AsNO (I2_12_12_1), using the PNO cell parameters; LDA; electron effective mass 0.38 m_0
Ac2I2Si (P-3m1), (0001) in-plane biaxial strain of -1%; rev-vdW-DF2 (remark: doubtful: the gap is so narrow that the bands may be inverted); electron effective mass 0.25 m_0
ordered In0.75Ga0.25As0.5Sb0.5 (Amm2), (010) in-plane biaxial strain of +1%; GGA-PBEsol; atomic volume 30.3 A^3/atom
MgO4Sn3 (I4mm), using the CdSn3O4 cell parameters; HSE06+D3(BJ); electron effective mass 0.30 m_0
AsScTe (P4/nmm); LDA; c33 131.7 GPa; c44 37.91 GPa; Hill-averaged Poisson ratio 0.268; vL (polycrystal) 4.759 km s⁻¹; polycrystalline transverse sound velocity 2.681 km s⁻¹; Debye temperature from elastic wave velocities 320.8 K
ordered MgSn0.5Si0.5As2 (I-4), (100) in-plane biaxial strain of -1%; r²SCAN; harmonic average of the effective mass of holes over crystal directions 0.301 m_0; median photon energy of the optical transitions 4.228 eV; E(ε) − E(0) 1.367 meV per atom; mean in-plane stress σ∥ (positive = tensile) -0.855 GPa
LiTiSe2 (P-3m1), at 4 GPa; PET-OMat-S (machine-learned potential); c44 46.31 GPa; Hill-averaged Poisson ratio 0.238; vL (polycrystal) 4.888 km s⁻¹; polycrystalline transverse sound velocity 2.867 km s⁻¹; Debye temperature from elastic wave velocities 365.4 K
Au6Pt5 (Immm); GGA-PBEsol; atomic volume 16.8 A^3/atom
Ag2BaCdF2Te2 (P4mm); LDA; D(E) averaged from about 0.2 eV below to about 0.2 eV above EF 0.202 states/eV per atom
Ca3CuN2O (P4/mmm), +3% uniaxial strain along [001], other dimensions held; r2SCAN+D3(BJ); D(E) averaged from about 0.2 eV below to about 0.2 eV above EF 0.542 states/eV per atom; E(ε) − E(0) 9.414 meV per atom; uniaxial stress (+ tensile, − compressive) 6.477 GPa
CsN2Nb (Fd-3m); r²SCAN; median photon energy of the optical transitions 4.340 eV
Cl6CrRbV (P-31m); GGA-PBEsol; magnetic moment per atom 0.67 μB/atom
Sc2CuAl3 (P3m1), on the lattice of Sc2CuGa3; r2SCAN+D3(BJ)-ATM; D(E) averaged from about 0.2 eV below to about 0.2 eV above EF 0.366 states/eV per atom
Co4NNi4 (I4/mmm), uniaxial strain ∥ [001]: +3.6%; HSE; theoretical bandgap energy 0.00 eV
MnCo4Pd (P3m1); r²SCAN (remark: doubtful); atomic volume 12.2 A^3/atom
CdPb2S4Sn (P4mm), (001) in-plane biaxial strain of +0.5%; PBE0; theoretical bandgap energy 1.07 eV